{"formula": "Au3V2", "sg": "P4/nmm, no. 129", "xc": "DFT (r2SCAN)", "vanadium 3d density of states at the Fermi energy per eV per vanadium atom": 0.90, "gold 5d density of states at the Fermi energy per eV per gold atom": 0.078}
{"formula": "BaO12Pb3Ti4", "sg": "Pmm2, no. 25", "xc": "r2SCAN shifted to the HSE06 gap", "direct absorption onset at α = 1 μm⁻¹ [eV]": 3.87, "computed E_onset − E_g [eV]": 0.75, "direct absorption onset at α = 10 μm⁻¹ [eV]": 4.35, "direct contribution to the absorption coefficient at 589 nm [per μm]": 0.00, "ideal PCE at 0.5 μm absorber thickness (direct transitions only) [%]": 0.2}
{"formula": "BiGa4Sn", "sg": "F-43m, no. 216", "xc": "DFT (r2SCAN)", "ħω_p [eV]": 9.79, "rms Fermi velocity ⟨v_F²⟩^(1/2) [×10⁵ m/s]": 13.5, "ρ_0λ product [×10⁻¹⁶ Ω m²]": 7.20}
{"formula": "CaGeNi", "sg": "C2/m, no. 12", "xc": "DFT (r2SCAN)", "magnitude of e²qQ/h at the Ni site [MHz]": 12.4, "highest NQR transition frequency for Ni [MHz]": 6.56, "EFG tensor eigenvalue V_zz for Ge [×10²¹ V/m²]": -12.9, "germanium electric field gradient (EFG) asymmetry parameter": 0.85, "magnitude of e²qQ/h at the Ge site [MHz]": 61.3, "highest NQR transition frequency for Ge [MHz]": 9.59}
{"formula": "Ca2Cu2MnPd5", "sg": "P4/mbm, no. 127", "xc": "DFT (r2SCAN)", "magnitude of e²qQ/h at the Mn site [MHz]": 37.4, "highest NQR transition frequency for Mn [MHz]": 11.2, "EFG tensor eigenvalue V_zz for Cu [×10²¹ V/m²]": -6.17, "copper electric field gradient (EFG) asymmetry parameter": 0.33, "magnitude of e²qQ/h at the Cu site [MHz]": 32.8, "highest NQR transition frequency for Cu [MHz]": 16.7}
{"formula": "AuOSY", "sg": "P222_1, no. 17", "xc": "DFT (r2SCAN)", "average volume per atom [A^3/atom]": 21.2}
{"formula": "Y2Co(SO4)2(TeO3)2", "sg": "P-1", "xc": "r2SCAN+U shifted to the HSE06 gap", "n(589 nm) at 30° from c": 1.79, "n(589 nm) at 55° from the b axis": 1.86, "n (λ = 589 nm, E at 23° to a)": 1.88}
{"formula": "Ga2NiO4", "sg": "P4_122, no. 91", "xc": "r2SCAN+U", "m_h (∥ ab) [m_e]": 9.0, "hole effective mass along the c axis [m_e]": 2.4}
{"formula": "Au3Bi2Ga2", "sg": "C2/m, no. 12", "xc": "DFT (r2SCAN)", "remark": "metallic, and in good metals electrons carry most of the heat", "B/G": 4.49, "longitudinal elastic wave velocity (v_l) [km/s]": 2.60, "shear wave velocity [km/s]": 1.08, "Debye velocity [km/s]": 1.22, "characteristic Debye temperature Θ [K]": 125, "minimum lattice thermal conductivity [W m-1 K-1]": 0.32}
{"formula": "F7Na3Rh", "sg": "Cm, no. 8", "xc": "hybrid DFT (HSE06)", "computed smallest direct band-gap energy E_g,dir [eV]": 2.07}
{"formula": "LaPdSi", "sg": "I4_1md, no. 109", "xc": "DFT (r2SCAN)", "elastic constant C11 [GPa]": 145, "elastic constant C12 [GPa]": 65.5, "elastic constant C13 [GPa]": 77.4, "elastic constant C33 [GPa]": 164, "elastic constant C44 [GPa]": 28.5, "elastic constant C66 [GPa]": 31.9}
{"formula": "GaScZn", "sg": "P6_3/mmc, no. 194", "xc": "DFT (r2SCAN)", "average volume per atom [A^3/atom]": 17.3}